DFT results

- O vacancy with 2 N in place of 2 O beside it near the interface of amorphous Al2O3 on β-Ga2O3(-201), 1.1 Å into β-Ga2O3 from interface 1: HISS (remark: one site in one model; the defect moves or rebonds away from this site; includes a wider rearrangement of the stack; a broken-symmetry spin state; the same calculation in HSE06 missed its lab check) ε(+2/+1) − E_VBM(β-Ga2O3) 2.75 eV
- vacant oxygen site near the boundary between amorphous SiO2 and the (-201) face of β-phase Ga2O3, layer: amorphous SiO2, distance from interface 1: 3.0 Å, bonded atoms: 2 Si: TASK (remark: one site in one model; a metastable level in HSE06; not converged with the cell's size; the same calculation in HSE06 missed its lab check) ε(+2/+1) − E_VBM(β-Ga2O3) 3.73 eV